r2SCAN+rVV10 gives an inhibitor layer of pinacolborane (bound by HBpin → BC6H12O2* + ½ H2) on clean W(110) (A = 1.48 nm², θ = 0.7 molecules nm⁻²) (remark: this form may be reached only by further steps) a mean B–W bond distance between adsorbate and surface of 2.35 Å, a mean O–W bond distance between adsorbate and surface of 2.19 Å, a mean C–W bond distance between adsorbate and surface of 2.38 Å, an average Bader partial charge of the largest surface-bound fragment of a molecule of -1.21 e and a Δμz of the cell relative to the uninhibited surface, with z along the outward normal and positive meaning positive end outward of 0.86 e Å.